compound	case	functional	remark	piezoelectric constant e33 [C/m²]	piezoelectric constant e31 [C/m²]	piezoelectric constant e32 [C/m²]	piezoelectric constant e15 [C/m²]	piezoelectric constant e24 [C/m²]
orthorhombic Pca2_1 Hf₀.₅Zr₀.₅O₂ with Y and Ga on 6.25% and 6.25% of the cation sites and compensating V_O on 3.12% of the O sites	stress-free, one quasi-random Hf14Zr14Y2Ga2O62 cell, single domain, axis 1 the long one and 3 along the polarization as counted from fluorite	r2SCAN+rVV10	not checked against measurements	-1.10	-0.84	-1.72	0.00	0.70